First-principles data

## β-phase Si3N4(0001) covered by 6.0 OH and 6.0 NH per nm², reaction O-H* + MoO2(acac)2 → O-MoO(OH)(acac)2* (MoO2(acac)2 = bis(acetylacetonato)dioxomolybdenum), 10 Pa gas pressure, 1.50 nm² cell
transition-state theory on rev-vdW-DF2//r2SCAN+rVV10 results
remark: this method missed its lab check on sticking probabilities; a higher saddle may lie on the way; an unconfirmed saddle; from a constrained structure, not a true saddle; the product can fall back, so it assumes a further step that takes 1 s; the slab has a lower form; with estimated vibrations
log10 of the net rate per site in s⁻¹ at 150 °C, ignoring competing reactions: -10.5
log10 of the net rate per site in s⁻¹ at 250 °C, ignoring competing reactions: -11.6
log10 of the net rate per site in s⁻¹ at 350 °C, ignoring competing reactions: -12.3
log10 of the net rate per site in s⁻¹ at 450 °C, ignoring competing reactions: -12.8